Calculated properties

Crystal	Space group	Theory	Result	experiment
KGdFeO₃	Cmcm	r2SCAN+U shifted to the HSE06 gap	static refractive index n(0) 1.87; optical permittivity ε_opt 3.49; refractive index at 589 nm 1.92; Δn (long-wavelength limit) 0.113; birefringence value (Δn) at λ = 589 nm 0.121; threshold energy for direct absorption of 1 per micrometer 3.26 eV	-
Na₂BaCeBr₈	P2/m	r2SCAN+rVV10 shifted to the HSE06 gap	static refractive index n(0) 1.87; optical permittivity ε_opt 3.49; refractive index at 589 nm 1.95; Δn (long-wavelength limit) 0.046; birefringence value (Δn) at λ = 589 nm 0.157; threshold energy for direct absorption of 1 per micrometer 1.76 eV	-
Ba₄FePu₃O₁₂	P1̄	r2SCAN+U shifted to the HSE06 gap	static refractive index n(0) 2.17; optical permittivity ε_opt 4.72; refractive index at 589 nm 2.31; Δn (long-wavelength limit) 0.106; birefringence value (Δn) at λ = 589 nm 0.182; threshold energy for direct absorption of 1 per micrometer 2.47 eV	-
LaSc₃S₆	P2₁/m	r2SCAN shifted to the HSE06 gap	static refractive index n(0) 2.70; optical permittivity ε_opt 7.29; refractive index at 589 nm 2.99; Δn (long-wavelength limit) 0.042; birefringence value (Δn) at λ = 589 nm 0.058; threshold energy for direct absorption of 1 per micrometer 2.21 eV	-
pyrochlore bismuth stannate	-	r2SCAN shifted to the HSE06 gap + SOC	static refractive index n(0) 2.32; optical permittivity ε_opt 5.37; refractive index at 589 nm 2.42; Abbe value 16; threshold energy for direct absorption of 1 per micrometer 3.76 eV; theoretical absorption threshold measured from the band-gap energy 0.38 eV	-
Ag₂CuPtO₄	P2/m	r2SCAN shifted to the HSE06 gap	static refractive index n(0) 2.66; optical permittivity ε_opt 7.07; refractive index at 589 nm 3.03; Δn (long-wavelength limit) 0.383; birefringence value (Δn) at λ = 589 nm 0.688; threshold energy for direct absorption of 1 per micrometer 2.40 eV	-
Cs₂RbKV₂O₇	C2/m	r2SCAN shifted to the HSE06 gap	static refractive index n(0) 1.77; optical permittivity ε_opt 3.14; refractive index at 589 nm 1.81; Δn (long-wavelength limit) 0.094; birefringence value (Δn) at λ = 589 nm 0.099; Abbe value 31	-
Rb2Cu(SO4)2·6H2O	P21/c	r2SCAN shifted to the HSE06 gap	static refractive index n(0) 1.47; optical permittivity ε_opt 2.16; refractive index at 589 nm 1.48; Δn (long-wavelength limit) 0.008; birefringence value (Δn) at λ = 589 nm 0.008; Abbe value 98	refractive index 1.489 (monoclinic, least principal value), size of the birefringence 0.015 (monoclinic Tutton's salt, single crystal, at 589 nm)
CsLaZn₂Br₈	R3̄	r2SCAN+rVV10 shifted to the HSE06 gap	static refractive index n(0) 1.84; optical permittivity ε_opt 3.40; refractive index at 589 nm 1.88; Δn (long-wavelength limit) 0.017; birefringence value (Δn) at λ = 589 nm 0.020; Abbe value 30	-
C15H14N4O	P21	r2SCAN+rVV10 shifted to the HSE06 gap	static refractive index n(0) 1.83; optical permittivity ε_opt 3.33; refractive index at 589 nm 1.92; Δn (long-wavelength limit) 0.367; birefringence value (Δn) at λ = 589 nm 0.499; Abbe value 9.5	-
NaBaGaSe₃	Pnma	r2SCAN+rVV10 shifted to the HSE06 gap	static refractive index n(0) 2.28; optical permittivity ε_opt 5.21; refractive index at 589 nm 2.41; Δn (long-wavelength limit) 0.071; birefringence value (Δn) at λ = 589 nm 0.102; threshold energy for direct absorption of 1 per micrometer 3.05 eV	-
Fr₄H₃F	Pm3̄m	r2SCAN+rVV10 shifted to the HSE06 gap	static refractive index n(0) 1.78; optical permittivity ε_opt 3.17; refractive index at 589 nm 1.85; threshold energy for direct absorption of 1 per micrometer 2.78 eV; theoretical absorption threshold measured from the band-gap energy 0.12 eV; threshold energy for direct absorption of 10 per micrometer 3.84 eV	-
RbOsF₆	R3̄m	r2SCAN shifted to the HSE06 gap	static refractive index n(0) 1.57; optical permittivity ε_opt 2.45; refractive index at 589 nm 1.58; Δn (long-wavelength limit) 0.016; birefringence value (Δn) at λ = 589 nm 0.017; Abbe value 41	-
silicon	C2/m	r2SCAN shifted to the HSE06 gap	static refractive index n(0) 3.33; optical permittivity ε_opt 11.1; refractive index at 589 nm 3.87; Δn (long-wavelength limit) 0.322; birefringence value (Δn) at λ = 589 nm 0.560; threshold energy for direct absorption of 1 per micrometer 2.00 eV	Si (Fd-3m): refractive index 3.49 (at 1350 nm); Si (cubic, Fd-3m): electronic permittivity 11.7
Ca2MnSb2	Cmc21	r2SCAN+rVV10 shifted to the HSE06 gap	static refractive index n(0) 3.16; optical permittivity ε_opt 9.96; refractive index at 589 nm 4.28; Δn (long-wavelength limit) 0.075; birefringence value (Δn) at λ = 589 nm 0.214; threshold energy for direct absorption of 1 per micrometer 1.67 eV	-
CuScW₂O₈	P1̄	r2SCAN shifted to the HSE06 gap	static refractive index n(0) 2.37; optical permittivity ε_opt 5.60; refractive index at 589 nm 2.62; Δn (long-wavelength limit) 0.383; birefringence value (Δn) at λ = 589 nm 0.627; threshold energy for direct absorption of 1 per micrometer 2.31 eV	-
cesium tetrachloroplatinate	P4/mmm	r2SCAN+rVV10 shifted to the HSE06 gap	static refractive index n(0) 1.70; optical permittivity ε_opt 2.89; refractive index at 589 nm 1.73; Δn (long-wavelength limit) 0.120; birefringence value (Δn) at λ = 589 nm 0.131; Abbe value 36	-
C₁₆H₁₈Se₂	P1̄	r2SCAN+rVV10 shifted to the HSE06 gap	static refractive index n(0) 1.88; optical permittivity ε_opt 3.52; refractive index at 589 nm 1.94; Δn (long-wavelength limit) 0.145; birefringence value (Δn) at λ = 589 nm 0.165; Abbe value 19	-
YBe3As3	R-3	r2SCAN shifted to the HSE06 gap	static refractive index n(0) 3.33; optical permittivity ε_opt 11.1; refractive index at 589 nm 4.34; Δn (long-wavelength limit) 0.328; birefringence value (Δn) at λ = 589 nm 0.743; threshold energy for direct absorption of 1 per micrometer 1.64 eV	-
minyulite (KAl₂(PO₄)₂F·4H₂O)	-	r2SCAN+rVV10 shifted to the HSE06 gap	static refractive index n(0) 1.53; optical permittivity ε_opt 2.34; refractive index at 589 nm 1.54; Δn (long-wavelength limit) 0.011; birefringence value (Δn) at λ = 589 nm 0.011; Abbe value 95	refractive index 1.533 (orthorhombic, at 589 nm, greatest principal value)
SrLaAgTe₂Se	Cmcm	r2SCAN+rVV10 shifted to the HSE06 gap	static refractive index n(0) 2.77; optical permittivity ε_opt 7.70; refractive index at 589 nm 3.22; Δn (long-wavelength limit) 0.085; birefringence value (Δn) at λ = 589 nm 0.276; threshold energy for direct absorption of 1 per micrometer 2.13 eV	-
NaAg₂Br₂Cl	Cmc2₁	r2SCAN+rVV10 shifted to the HSE06 gap	static refractive index n(0) 1.79; optical permittivity ε_opt 3.20; refractive index at 589 nm 1.84; Δn (long-wavelength limit) 0.024; birefringence value (Δn) at λ = 589 nm 0.029; Abbe value 21	-
SrLa₂Se₄	Pnma	r2SCAN+rVV10 shifted to the HSE06 gap	static refractive index n(0) 2.53; optical permittivity ε_opt 6.41; refractive index at 589 nm 2.75; Δn (long-wavelength limit) 0.006; birefringence value (Δn) at λ = 589 nm 0.026; threshold energy for direct absorption of 1 per micrometer 2.78 eV	-
KBiCl₆	P1	r2SCAN+rVV10 shifted to the HSE06 gap	static refractive index n(0) 2.02; optical permittivity ε_opt 4.09; refractive index at 589 nm 2.14; Δn (long-wavelength limit) 0.537; birefringence value (Δn) at λ = 589 nm 0.705; Abbe value 9.8	-
Be₂(BO₃)Br	R3̄c	r2SCAN shifted to the HSE06 gap	static refractive index n(0) 1.65; optical permittivity ε_opt 2.71; refractive index at 589 nm 1.66; Δn (long-wavelength limit) 0.072; birefringence value (Δn) at λ = 589 nm 0.078; Abbe value 54	-
KCd₂Zn₂As₂P	R3̄m	r2SCAN shifted to the HSE06 gap	static refractive index n(0) 3.21; optical permittivity ε_opt 10.3; refractive index at 589 nm 3.86; Δn (long-wavelength limit) 0.331; birefringence value (Δn) at λ = 589 nm 0.341; threshold energy for direct absorption of 1 per micrometer 0.96 eV	-
Ca₃Ni₂V₃O₁₂	I4̄2d	r2SCAN+U shifted to the HSE06 gap	static refractive index n(0) 2.08; optical permittivity ε_opt 4.34; refractive index at 589 nm 2.23; Δn (long-wavelength limit) 0.018; birefringence value (Δn) at λ = 589 nm 0.007; threshold energy for direct absorption of 1 per micrometer 2.04 eV	-
orthorhombic silicon diphosphide	Pnma	r2SCAN+rVV10 shifted to the HSE06 gap	static refractive index n(0) 2.99; optical permittivity ε_opt 8.94; refractive index at 589 nm 3.29; Δn (long-wavelength limit) 0.257; birefringence value (Δn) at λ = 589 nm 0.291; threshold energy for direct absorption of 1 per micrometer 2.29 eV	-
CaPuO2(SeO3)2	P-1	r2SCAN shifted to the HSE06 gap	static refractive index n(0) 1.92; optical permittivity ε_opt 3.69; refractive index at 589 nm 2.00; Δn (long-wavelength limit) 0.106; birefringence value (Δn) at λ = 589 nm 0.128; threshold energy for direct absorption of 1 per micrometer 2.59 eV	-
C₂H₈Co₃O₁₀S₂	P2₁/c	r2SCAN+rVV10 shifted to the HSE06 gap	static refractive index n(0) 1.67; optical permittivity ε_opt 2.79; refractive index at 589 nm 1.69; Δn (long-wavelength limit) 0.046; birefringence value (Δn) at λ = 589 nm 0.053; Abbe value 57	-
BaAg₂SnS₄	I222	r2SCAN shifted to the HSE06 gap	static refractive index n(0) 2.42; optical permittivity ε_opt 5.84; refractive index at 589 nm 2.59; Δn (long-wavelength limit) 0.140; birefringence value (Δn) at λ = 589 nm 0.174; threshold energy for direct absorption of 1 per micrometer 2.80 eV	-
Na₃TmSi₂O₇	P6₃	r2SCAN shifted to the HSE06 gap	static refractive index n(0) 1.58; optical permittivity ε_opt 2.50; refractive index at 589 nm 1.60; Δn (long-wavelength limit) 0.003; birefringence value (Δn) at λ = 589 nm 0.004; Abbe value 61	-